{"formula": "F4NaTl", "sg": "#152", "xc": "r²SCAN", "electron DOS mass m_de [m_e]": 0.56, "effective density of states in the conduction band at 300 K [cm⁻³]": 1.1e+19, "energy separation to the next conduction band [eV]": 1.31, "effective mass of holes [m_e]": 9.2, "m*_DOS,h [m_e]": 13, "effective DOS N_v (T = 300 K) [cm⁻³]": 1.2e+21}
{"formula": "hexagonal delafossite copper scandium oxide", "xc": "r²SCAN", "electron DOS mass m_de [m_e]": 2.3, "effective density of states in the conduction band at 300 K [cm⁻³]": 8.6e+19, "energy separation to the next conduction band [eV]": 0.38, "effective mass of holes [m_e]": 3.2, "m*_DOS,h [m_e]": 19, "effective DOS N_v (T = 300 K) [cm⁻³]": 2.1e+21}